DFT results

GGA-PBEsol run on zinc-blende cadmium monosulfide, neutral S vacancy defect (VS), 32-atom supercell finished: mean outward relaxation of the nearest neighbours around the defect = -0.420 Å, maximum displacement of a host atom from its unrelaxed position = 0.420 Å